Calculated properties

nitrogen dangling bond with three Ga neighbours plus an added F atom, near the interface of an Al2O3 on Al0.25Ga0.75N(0001) stack, distance from interface 2 1.2 Å, within Al0.25Ga0.75N, (000-1) N-face in contact with Al2O3
functional: HSE
remark: one site in one model; the site was built around H, so may be tight; a lower structure may be missing; not checked against measurements
binding energy (positive if bound) relative to interstitial F 5.1 Å into the Al0.25Ga0.75N (Fermi level at the VBM of Al0.25Ga0.75N): 3.87 eV